Computed values

Calculations on otavite (CdCO3) (R-3c) with DD-r²SCANH with spin-orbit coupling yield a calculated band gap of 6.57 eV. Calculations on Rb$_{2}$LiYBr$_{6}$ elpasolite (No. 225) with r2SCAN yield a formation energy of -2.04 eV per atom. With r2SCAN, we obtain for Ba$_{3}$Co(CN)$_{3}$ (No. 176) a magnetic moment of 0.00 μB per atom. Calculations on europium(II) orthosilicate (No. 12) with r2SCAN yield a shear modulus of 38 GPa and a Young's modulus of 102 GPa.